| compound | symmetry | functional | excess enthalpy over a mechanical mixture of I-4 CdHg4Se5 and I-4 CdHg4S5 [meV/atom] |
|---|---|---|---|
| CdHg4Se2S3 | C2 | BEEF-vdW | 4.673 |